DFT results

At the r2SCAN level, a Ga atom (bonded to 4 O at 1.82 to 1.86 Å) in amorphous InGaZnO4 (cooled at 3 K/ps) (defect-free, quenched sample 5) (remark: such values missed their lab check; a learned potential made the glass) shows a ⁷¹Ga QCC (C_Q) of 5.8 MHz and a η (EFG) of 0.71.
According to LAK on r2SCAN geometries, a Ga atom (bonded to 4 O; to 5 O without the defect; 2.26 Å from the defect) at an O vacancy (charge 0; the missing O was bonded to 4 Ga; nearest metals Ga at 1.5 Å, Ga at 1.8 Å, Ga at 2.3 Å, Ga at 2.3 Å and Ga at 3.4 Å) in non-crystalline Ga2O3 (remark: such values missed their lab check; a learned potential made the glass) has a ⁷¹Ga QCC (C_Q) of 19.2 MHz.